DFT results

MnTh2N3 (space group Immm) / r2SCAN meta-GGA / shear elastic modulus: 111 GPa / Young's modulus: 281 GPa
niobium tin carbide MAX phase (space group P63/mmc) / r2SCAN meta-GGA / crystal density: 8.26 g/cm³ / formation energy with respect to competing phases: -34 meV/atom / cohesive energy (E_coh): 6.40 eV/atom / DOS(E_F): 0.41 per eV per atom [experimental value: density = 8.4 g/cm³ (theoretical density from lattice parameters)]
wurtz-stannite Cu2MgSiSe4 / r2SCAN+rVV10 / formation energy: -0.6 eV/atom
Nb5Se4 (space group I4/m) / r2SCAN meta-GGA / shear elastic modulus: 55 GPa / Young's modulus: 143 GPa
Fe13Ge2(100) slab (space group P-1) / DFT (PBEsol) / specific surface energy: 2.5 J m-2
barium oxychloride (space group P63mc) / HSE06 hybrid DFT / HSE06 Young's modulus: 31 GPa / shear modulus calculated with the HSE06 hybrid functional: 12 GPa / Heyd–Scuseria–Ernzerhof (HSE06) bulk modulus B: 31 GPa / E/ρ: 8.01 GPa cm³/g
YCo2B2 (space group I4/mmm) / r2SCAN meta-GGA / shear elastic modulus: 114 GPa / Young's modulus: 275 GPa
Sr2CdAs2 (space group Cmc21) / r2SCAN+rVV10 / formation energy: -1.2 eV/atom
Hf2Te3 (space group R-3) / vdW-DF-cx / crystal density: 9.14 g/cm³ / formation energy with respect to competing phases: 10 meV/atom / DOS(E_F): 0.41 per eV per atom
YMg3Pd (space group P21/m) / r2SCAN meta-GGA / crystal density: 3.99 g/cm³ / formation energy with respect to competing phases: 28 meV/atom / cohesive energy (E_coh): 3.07 eV/atom / DOS(E_F): 0.46 per eV per atom
Ti4SnSb (space group P-6m2), double counting: fixed, bands: r2scan, kelvin: 600 / r2SCAN+DMFT at 600 K with a fixed double counting / magnetic-ion contribution to the states at the poorer edge of the DMFT gap (0 if there is no gap or a wide band sets it): 0.00 %
LiYRuH6(110) slab (space group F-43m) / r2SCAN meta-GGA / specific surface energy: 0.9 J m-2
Ca4PI5(100) slab (space group C2/m) / r2SCAN meta-GGA / specific surface energy: 0.1 J m-2
cyclodecasulfur (S) (space group C2/c) / the RPA on formation and cohesion (on r2SCAN's orbitals) / atomisation energy per atom within the random phase approximation (RPA): 2.69 eV/atom / ACFDT-RPA formation energy: 0.05 eV/atom [experimental value: S (Fddd): cohesive energy = 278.81 kJ/mol (enthalpy of atomisation); S (monoclinic, P21/c): formation enthalpy = 0.3 kJ/mol (relative to orthorhombic S)]
MnNi2(100) slab (space group I41/amd) / r2SCAN meta-GGA / specific surface energy: 2.3 J m-2
L12 NiPt3 (space group Pm-3m) / r2SCAN meta-GGA / bulk elastic modulus: 254 GPa